Simulation summary

Within HSE06+D3, ZrTiSe₂S₂ (P2/m) is found to have a shortest distance from Se to its first shell of neighbours of 2.559 Å and a longest distance from Se to its first shell of neighbours of 2.662 Å.